r2SCAN run on VCrB2 (Amm2), +0.75% equibiaxial strain in (001) finished: density of states within about 0.2 eV of the Fermi level = 0.530 states/eV per atom, mean Fermi velocity = 3.599 10⁵ m/s, energy relative to the unstrained cell = 1.959 meV/atom, mean in-plane stress, positive in tension = 4.933 GPa
HSE06 run on simple cubic Sn finished: density of states within about 0.2 eV of the Fermi level = 0.507 states/eV per atom, mean Fermi velocity = 14.80 10⁵ m/s
PBEsol run on Ni3O2 (Cmcm) finished: density of states within about 0.2 eV of the Fermi level = 1.102 states/eV per atom, spin polarisation near the Fermi level = -50.90 %, largest spin moment on one atom = 0.822 μB
GFN1-xTB (tight binding) run on TiSe3 (Cmcm), -1.2% equibiaxial strain in (010) finished: density of states within about 0.2 eV of the Fermi level = 0.244 states/eV per atom, energy relative to the unstrained cell = 2.067 meV/atom, mean in-plane stress, positive in tension = -1.562 GPa
optPBE-vdW run on LaFe2Ga (P63/mmc), at the lattice parameters of LaFe2Si finished: density of states within about 0.2 eV of the Fermi level = 0.791 states/eV per atom, spin polarisation near the Fermi level = -2.99 %, largest spin moment on one atom = 1.368 μB
PBEsol run on CaAu5Si2 (Immm), uniaxial strain ∥ [010]: +1% finished: density of states within about 0.2 eV of the Fermi level = 0.323 states/eV per atom, energy relative to the unstrained cell = 0.883 meV/atom, uniaxial stress, positive in tension = 1.508 GPa
PBEsol run on Ti2Sb2TeSe (Imm2), at 0.5 GPa finished: density of states within about 0.2 eV of the Fermi level = 0.193 states/eV per atom
WC run on ZrFeSi (P4/nmm), on the lattice of LuFeSi finished: density of states within about 0.2 eV of the Fermi level = 0.434 states/eV per atom
HSE06 run on ordered Ga2S2Se0.5Te0.5 (C2/m), 12 GPa finished: density of states within about 0.2 eV of the Fermi level = 0.290 states/eV per atom
r2SCAN-L run on Sc6FeAg2 (Amm2), +1.6% biaxial strain in the (010) plane finished: density of states within about 0.2 eV of the Fermi level = 1.658 states/eV per atom, energy relative to the unstrained cell = 1.375 meV/atom, mean in-plane stress, positive in tension = 0.259 GPa
HSE06 run on ZrGe2 (P4/nmm) finished: density of states within about 0.2 eV of the Fermi level = 0.601 states/eV per atom
PBEsol run on CrIr4 (I4/m), at the lattice parameters of CrCo4 finished: density of states within about 0.2 eV of the Fermi level = 0.630 states/eV per atom